Q: What does DFT (PBEsol) give for a (11-20)-oriented surface of Si3C (space group R3m, no. 160) (4.9 Å slab)?
A: The computed energy gap is 0.0 eV.

Q: What does DFT (PBE) give for fluorine substituting for oxygen (F_O) in hexagonal LiO (on 1 of 16 sublattice sites)?
A: The ΔE_sub is -1.9 eV.

Q: What does DFT (PBEsol) give for Al2B2As3Sb (space group Cm)?
A: The V/N is 19 Å³/atom.

Q: What does DFT (PBEsol) give for bismuth substituting for titanium (Bi_Ti) (site 2 of 2) in HfTi3O8 (space group Immm, no. 71) (on 1 of 9 sublattice sites) (remark: doubtful)?
A: The cell spin magnetic moment is 0.332 μ_B and the largest local spin magnetic moment μ_spin is 0.059 μ_B.

Task: estimate the PW91 result for the (001) surface of rock-salt ScSe (space group Fm-3m) (21.6 Å film) (remark: doubtful: it includes the strain energy of another functional's geometry).
Answer: surface energy 0.2 J/m²

Q: What does DFT (r2SCAN) give for W2HfTiO8 (space group Cmm2)?
A: The V/N is 11 Å³/atom.

Task: estimate the HSE06@PBE result for a (0001)-oriented surface of phenacite-type Ge3N4 (4.6 Å slab).
Answer: computed energy gap 1.5 eV

Q: What does DFT (PBEsol) give for a (11-20)-oriented surface of Cu2AsBr (space group P3m1, no. 156) (7.1 Å slab)?
A: The CBM depth below vacuum is 4.2 eV.

Q: What does PET-MAD-S 1.6 (machine-learned potential) give for a freestanding sheet of WSeTe (space group R3m, no. 160) (1-layer slab) (remark: doubtful: it includes the strain energy of another functional's geometry)?
A: The ΔH_f is -0.3 eV per atom.

Q: What does PET-OMat-S (machine-learned potential) give for Pd substituting for Co in fluorite-type CoSi2 (space group Fm-3m) (1 in 8)?
A: The ΔE_sub is 0.6 eV.

Task: estimate the MACE-MPA-0 (machine-learned potential) result for RhCoPt2 (space group C2/m, no. 12).
Answer: lowest optical phonon frequency at Γ (imaginary shown as negative) 96.80 1/cm

Q: What does DFT (PBEsol) give for sodium substituting for lithium (Na_Li) in LiAgIn2Te4 (space group I-4, no. 82) (on 1 of 4 sublattice sites)?
A: The computed width of the largest electronic gap close to E_F is 0.741 eV and the computed HOMO-LUMO gap is 0.741 eV.

Task: estimate the DFT (PBE) result for a neutral germanium vacancy defect (Vac_Ge) (next to 2 Ge, 2 Mo, 3 Si and 3 W) in WMoGe2Si2 (space group Amm2, no. 38) (36-atom host supercell, chemical potentials taken from the elemental phases).
Answer: formation energy 1.7 eV

Q: What does DFT-LDA give for a freestanding sheet of Bi2Sb2SeTe5 (space group Pm, no. 6) (1-layer slab)?
A: The computed energy gap is 0.8 eV.

Task: estimate the PBE+D3(BJ) result for a sheet of TaSnS3Se (space group Pm) (1 layer).
Answer: energy of cleavage 0.4 J/m²

Q: What does optB88-vdW give for the (001) surface of Au2AgSn (space group Cmcm) (4.9 Å film) (remark: doubtful)?
A: The DOS within ~0.2 eV of E_F is 0.396 states/eV per atom.